Simulation summary

AlMn6Si [P4/mmm], neutral v_Mn, Mn-rich / r²SCAN / E_f 1.51 eV
ZnLa2O4 [Cmce], neutral v_O, O-rich / r²SCAN / E_f 5.05 eV
Ti5InN4 [P6_3/mmc], neutral v_In, In-rich / r²SCAN / E_f 1.55 eV
Pd9FeTi2 [P4/mmm], neutral v_Pd, Pd-rich / r²SCAN / E_f 1.86 eV
Ta6C3N [R3], neutral v_N, N-rich / r²SCAN / E_f 2.53 eV
PdTbGe [Imm2], neutral v_Pd, Pd-rich / r²SCAN / E_f 1.98 eV
InScSe2 [R-3m], neutral v_Se, Se-rich / r²SCAN+rVV10 / E_f 3.47 eV
BaSrCeBiO6 [P-1], neutral Bi vacancy, Bi-rich / r²SCAN / E_f 3.37 eV
K2Rb2OBr2 [I4/mmm], neutral v_Br, Br-rich / r²SCAN+rVV10 / E_f 4.29 eV
Li2NiW2O8 [P-1], neutral O vacancy, O-rich / r²SCAN+U / E_f 5.35 eV
palmierite-type Nb2Ba3O8, neutral v_O, O-rich / r²SCAN / E_f 5.76 eV
In2MgCu2S5 [Cm], neutral v_In, In-rich / r²SCAN / E_f 2.26 eV
CdNa2SiO4 [Pc], neutral v_O, O-rich / r²SCAN / E_f 4.81 eV
GaLaTe2 [R-3m], neutral v_Ga, Ga-rich / r²SCAN+rVV10 / E_f -0.04 eV
ilmenite-type MnNiO3, neutral v_Ni, Ni-rich / r²SCAN / E_f 4.11 eV
InSiSe3 [P-31m], neutral v_In, In-rich / r²SCAN+rVV10 / E_f 4.32 eV
pyrochlore Ir2Ca2O7, neutral v_O, O-rich / r²SCAN / E_f 1.13 eV
Zn2Pt3Sr3 [Cmcm], neutral v_Zn, Zn-rich / r²SCAN / E_f 1.24 eV
YCrB2O6 [R-3], neutral v_Cr, Cr-rich / r²SCAN / E_f 9.43 eV
Y5Mo2O12 [C2/m], neutral O vacancy, O-rich / r²SCAN / E_f 5.41 eV
RuFeTb2Si2 [P-4m2], neutral v_Fe, Fe-rich / r²SCAN+rVV10 / E_f 1.26 eV
Ga3Pd7 [C2/m], neutral v_Pd, Pd-rich / r²SCAN / E_f 1.29 eV
CuPdSr [Imma], neutral v_Cu, Cu-rich / r²SCAN / E_f 0.87 eV
CuSbS [Pnma], neutral v_Cu, Cu-rich / r²SCAN / E_f 0.32 eV
AlGaCu2S4 [I-4], neutral v_Al, Al-rich / r²SCAN / E_f 4.52 eV
O'3-NiNaO2, neutral v_Ni, Ni-rich / r²SCAN+U / E_f 5.35 eV
ordered Mg0.8Cd0.2Te [I-4], neutral v_Te, Te-rich / r²SCAN+rVV10 / E_f 3.44 eV
GSO (Gd2SiO5), neutral v_O, O-rich / r²SCAN / E_f 5.68 eV
ThCu2Na2S4 [C2/m], neutral v_Cu, Cu-rich / r²SCAN / E_f 0.54 eV
InSe2 [C2/m], neutral v_Se, Se-rich / r²SCAN+rVV10 / E_f 0.53 eV
Eu3InN [Pm-3m], neutral N vacancy, N-rich / r²SCAN / E_f 1.88 eV
AgKSe [P4/nmm], neutral v_Se, Se-rich / HSE06 / E_f 2.87 eV